Cu2SnGeO4 [P-3m1]
functional: MACE-MPA-0 (machine-learned potential)
lowest zone-center optical phonon frequency (negative if imaginary): -58.22 cm⁻¹

Ruddlesden–Popper Sr3V2O7, -2% uniaxial strain along [001]
functional: PET-OMAD-S (machine-learned potential)
strain energy: 3.444 meV atom⁻¹
uniaxial stress (tension positive): -4.803 GPa